Computed values

compound & space group & theory & shear modulus [GPa] & Young's modulus [GPa] & Poisson ratio & density [g/cm³] & hydrostatic bulk modulus [GPa] & universal anisotropy index \\
\hline
Ir$_2$FeGe$_4$ & C2/m & r²SCAN & 55.6 & 142 & 0.27 & 10.2 & 103 & 0.59 \\
AuAg$_2$Pd$_9$ & P4/mmm & r²SCAN & 49.7 & 135 & 0.36 & 12.2 & 163 & 1.3 \\